First-principles data

At the HSE06 level, RbK2GeSe3 (C2/m, #12) shows a computed E_g of 2.87 eV.